Calculated properties

C₁₄H₁₆N₂O₆S₂ in P2₁/c, no. 14; HSE06; calculated smallest direct band-gap energy Eg,dir 3.24 eV; bandgap calculated with spin–orbit coupling (SOC) 3.11 eV
Fr2 I6 K1 Yb1 in Fm3̄m, no. 225; HSE06; calculated smallest direct band-gap energy Eg,dir 1.63 eV
Sc2 Se3 in P3̄m1, no. 164; HSE06; calculated smallest direct band-gap energy Eg,dir 2.79 eV; bandgap calculated with spin–orbit coupling (SOC) 1.90 eV [observed: Sc2 Se3 (Fddd): band gap 2.13 eV]
C4H12AgNSe5 in Cc; HSE06; calculated smallest direct band-gap energy Eg,dir 1.96 eV; bandgap calculated with spin–orbit coupling (SOC) 1.94 eV
Cs1 Cu3 S2 in P3̄m1, no. 164; HSE06; calculated smallest direct band-gap energy Eg,dir 2.86 eV; bandgap calculated with spin–orbit coupling (SOC) 2.59 eV
Ni1 O6 V2 in P1̄, no. 2; HSE06; calculated smallest direct band-gap energy Eg,dir 3.30 eV
pabstite (BaSnSi₃O₉); GW (G0W0@r²SCAN); calculated smallest direct band-gap energy Eg,dir 7.37 eV; renormalisation factor Z at the valence-band maximum 0.80; quasiparticle renormalization factor Z at the CBM 0.86; bandgap calculated with spin–orbit coupling (SOC) 7.14 eV; calculated minimum direct band gap with spin-orbit coupling 7.37 eV
Cs2 Ge1 O12 Te3 in R3̄m, no. 166; HSE06; calculated smallest direct band-gap energy Eg,dir 2.65 eV; bandgap calculated with spin–orbit coupling (SOC) 2.37 eV; calculated minimum direct band gap with spin-orbit coupling 2.66 eV